rhombohedral Li2Cu3Si (R-3m) was studied in r²SCAN, where its volume equals 13.2 Å³/atom.